When a complex of a substitutional N impurity at the O site and a substitutional Sr impurity at the La site in rhombohedral LaAlO3 in R-3c is calculated with HSE06 (remark: N_O–Sr_La(+6) may not be converged), the net spin moment at charge +6 is 0 μB.
When orthorhombic Li2CdIrF8 in Cmmm is calculated with r2SCAN, the size of the spin moment per iridium atom with spin-orbit interaction included is 0.18 μB and the spin contribution to the total magnetic moment with SOC is 0.37 μB per formula unit.
We ran r2SCAN on Ca2Ni4IrSb3 in P-4m2 (remark: metallic, and in good metals electrons carry most of the heat) and found that its K/G is 4.19, its longitudinal sound velocity v_L is 4.15 km/s, its transverse sound velocity is 1.77 km/s, its average sound speed v_avg is 2.00 km/s, its Debye temperature is 225 K and its minimum lattice thermal conductivity is 0.61 W m⁻¹ K⁻¹.
We ran r2SCAN with HSE06 band edges on W on Bi's site in LaBiO4 in C2/c (in equilibrium with the phases into which the crystal would decompose) and found that its defect formation energy at mid-gap is -0.43 eV.
We ran HSE06 + spin-orbit coupling on monoclinic Ba2AlTe4 in P21/m and found that its undoped Seebeck coefficient along the best-conducting direction at 600 K is 0 μV K⁻¹.
We ran r2SCAN + spin-orbit coupling on orthorhombic CaFeIr in Imma and found that its orbital moment of Ca with magnetisation in the [0 −0.95 1] direction is 0.000 μB, its orbital moment of Fe with magnetisation in the [0 −0.95 1] direction is 0.090 μB, its orbital moment of Ir with magnetisation in the [0 −0.95 1] direction is 0.036 μB, its m_L(Ca) with spins along the a direction is -0.003 μB and its m_L(Ir) with spins along the a direction is 0.007 μB.
We ran r2SCAN on the 193Ir Mössbauer resonance in orthorhombic Y3IrPtAl2Sn2 in Amm2 and found that its quadrupole splitting ΔE_Q of Ir is 3.57 mm/s, its EFG V_zz (Ir) is 22.5 ×10²¹ V/m² and its EFG asymmetry parameter η at the Ir site is 0.42.
We ran r2SCAN with HSE06 band edges on Rb on the Tb site in trigonal Rb2TbYO4 in P-3m1 (growth conditions most conducive to defect formation) (remark: further charges may be stable) and found that its defect formation energy at mid-gap is 0.40 eV.
When monoclinic La3Zn2Si2 in C2/m is calculated with r2SCAN, the convex hull distance ΔE_hull is 45 meV atom⁻¹.
When Si0.4375Ge0.46875Sn0.09375/Ge on Ge(001) is calculated with HSE06 + spin-orbit coupling (remark: the electron barrier from the first layer into the second missed its lab check), the CBO (Ge − Si0.4375Ge0.46875Sn0.09375) is 0.084 eV.
We ran r2SCAN on NaIr2Ga2 in P4/mbm and found that its unsigned quadrupole coupling constant (QCC) of Ir is 730 MHz and its max. NQR freq. (Ir) is 378 MHz.
When hole transport in cubic Ca3Pb in Pm-3m is calculated with HSE06 + spin-orbit coupling, the (PF/τ)_max (300 K) is 2.1 ×10¹⁰ W/(m K² s), the (PF/τ)_max (600 K) is 8.9 ×10¹⁰ W/(m K² s) and the (PF/τ)_max (900 K) is 8.8 ×10¹⁰ W/(m K² s).
When orthorhombic MgIrSi2 in Cmcm is calculated with r2SCAN, the EFG V_zz (Ir) is -11.6 ×10²¹ V/m² and the EFG asymmetry parameter η at the Ir site is 0.08.
We ran r2SCAN shifted to the HSE06 gap on Ca6VN5 in P63/mcm and found that its absorption coefficient at 589 nm from direct transitions is 20 per μm.
We ran HSE06 with a spin-orbit shift on tin disulfide/lead iodide bilayer and found that its calculated E_g(PbI2) is 2.450 eV and its calculated E_g(SnS2) is 2.457 eV.
When cubic ZrCoBi in F-43m is calculated with HSE06 + spin-orbit coupling, the undoped Seebeck coefficient at 600 K is 114 μV K⁻¹ and the undoped Seebeck coefficient at 900 K is -4 μV K⁻¹.
When rhombohedral Sr2AgRuO6 in R3 is calculated with r2SCAN, the √⟨u_c²⟩ of O at 298 K is 0.127 angstrom and the root-mean-square displacement of oxygen perpendicular to the c axis at 298 K is 0.122 angstrom.
When a substitutional Cl impurity at the O site in wurtzite ZnO in P63mc (growth conditions most conducive to defect formation) is calculated with r2SCAN with HSE06 band edges (remark: further charges may be stable), the defect formation energy at mid-gap is -0.50 eV.
We ran r2SCAN + spin-orbit coupling on hole transport in hexagonal WNiP2 in P63/mmc (remark: The undoped crystal's own electrons and holes change the coefficient by 10 μV/K or more up to 10²¹ per cm³ at 300 K, up to 10²¹ at 600 K and up to 10²¹ at 900 K, and the second set's often at heavier doping and lower temperature too. Those values, of which some even have their sign reversed, hang on the overlap, and on giving electrons and holes the same relaxation time. r2SCAN can close a real gap. HSE06 gives these bands no gap) and found that its thermoelectric power at 900 K and a carrier density of 1e+18 cm⁻³ is -7 μV K⁻¹, its thermoelectric power at 900 K and a carrier density of 1e+19 cm⁻³ is -7 μV K⁻¹, its thermoelectric power at 900 K and a carrier density of 1e+20 cm⁻³ is -7 μV K⁻¹ and its thermoelectric power at 900 K and a carrier density of 1e+21 cm⁻³ is -4 μV K⁻¹.
We ran r2SCAN on trigonal BaB12H12 in P31c (300 K) and found that its κ_L ∥ a (within one 100 nm grain) is 1.1 W m⁻¹ K⁻¹, its lattice thermal conductivity along the b axis within a single 100 nm grain is 1.1 W m⁻¹ K⁻¹ and its κ_L along c in a single 100 nm grain is 1.3 W m⁻¹ K⁻¹.
When LiPuNS in R-3m is calculated with r2SCAN, the mean atomic volume is 16 Å³/atom.
We ran r2SCAN on cubic Na6(SO4)2ClF in Fm-3m (300 K) and found that its median τ_ph (heat carriers) is 2.1 ps.
We ran HSE06 + spin-orbit coupling on orthorhombic CuGeIrS4 in Imma and found that its undoped Seebeck coefficient at 900 K is -370 μV K⁻¹.
We ran r2SCAN+rVV10 with HSE06 band edges on cubic ceria(110) on cubic copper tantalum selenide (110) and found that its VBO (CeO2 − Cu3TaSe4) is -1.69 eV and its CBO (CeO2 − Cu3TaSe4) is -0.61 eV.